{"compound": "RbPb₂Br₅", "space_group": "I4/mcm", "method": "vdW-DF3-opt2", "E_f [eV per atom]": -1.18}
{"compound": "C16 CuAl₂", "lab value": "formation enthalpy -40.2 kJ/mol, or -0.139 eV/atom (θ)", "method": "SCAN", "E_f [eV per atom]": -0.26}